Crystal & Case & Functional & Remark & Zero-point correction to the solution energy at the most stable site from Br2 gas [eV] \\
\hline
an extra Br atom in amorphous TiSi & mean over cells & r2SCAN meta-GGA & not checked against measurements; a site's energy may be too low, if the glass itself settled; a most stable site has a host atom moved to another place, and a lower one may have been missed; a learned potential made the glass & 0.02 \\